First-principles data

r2SCAN+rVV10 gives the band of the antisymmetric deformation of CH3 bonded to N (12 modes per cell) at the reacting site after the step Zn-O-H* + Hf(NMe2)4 → Zn-O-Hf(NMe2)3* + HNMe2 (earlier: ZnMe2 binds at O-H and loses Me as CH4, then H2O replaces the grafted group's Me with OH, releasing CH4) on hydroxylated α-cristobalite SiO₂(101) (single silanols, 4.9 OH/nm²) (1.6 nm² cell) (remark: not checked against measurements; the product may have lower forms) an infrared intensity (per cell, field normal to the surface) of 27 km/mol.